Sulfur on a lattice site adjacent to tin on a lattice site (SSi–SnSi) in diamond cubic Si (Fd-3m, cubic) (total magnetic moment 1 μB for q = +1 and 0 μB for q = 0) was studied in hybrid DFT (HSE06) (remark: such values missed their lab check), where its 0 K emission peak width (FWHM) for capture of a CBM electron by the +1 charge state equals 0.05 eV and its FWHM at 0 K of the luminescence from hole capture by a centre of charge 0 equals 0.06 eV. An antimony-on-silicon substitution (SbSi) in beta-Si3N4 (P63/m, hexagonal) (total magnetic moment 0 μB for q = -1 and 1 μB for q = -2) was studied in DFT (r2SCAN) (remark: it has rearranged away from the named sites; such values missed their lab check), where its FWHM at 0 K of the luminescence from hole capture by a centre of charge -2 equals 0.55 eV.